Simulation summary

With PBEsol, we obtain for a substitutional Cl impurity at the Te site (site 2 of 3) in a sheet of Ta2Te3 (site fraction 1/18) a density of states within about 0.4 eV of the Fermi energy of 0.438 states/eV per atom.
Calculations on a substitutional Pd impurity at the In site in TlSe-type GaInTe2 (25% Pd-doped) with r2SCAN (remark: doubtful: the cell's symmetry or starting geometry may have kept it from a lower structure) yield a lattice parameter a of 8.247 Å, a unit cell dimension c of 6.716 Å, a doped-site bond distance d_avg, averaged over the 10 nearest neighbours of 3.363 Å and a change in average atomic volume of -7.692 %.
Calculations on Na2Ti6O13 (C2/m) with PBEsol+DMFT yield a largest screened d-shell local moment in the paramagnetic phase of 0.000 μB and a largest instantaneous d-shell magnetic moment of 1.185 μB.
Calculations on a (110)-oriented slab of Fe2RhZr3 (approximately 9 Å thick, {110} in cubic notation, with nickel replacing the outermost iron) with HSE12 yield a calculated VBM–CBM gap of 0.0 eV.